- 4H-SiC, Mg_Si-N_C, 4H polytype, charge 0, spin 1/2, on the hexagonal site of C and the quasi-cubic site of Si, about C1 symmetry, nucleus: Si with 4 C at 1.85 to 1.88 Å, 1.85 Å from the atom with the most spin, mean of 2 alike: HSE06 hybrid DFT (remark: the isotropic part lacks core polarization) ²⁹Si HFC Axx (principal value of smallest magnitude) 26.2 MHz, ²⁹Si hyperfine parameter A2 (principal values ordered by magnitude) 27.7 MHz, ²⁹Si A-tensor eigenvalue of greatest magnitude 28.9 MHz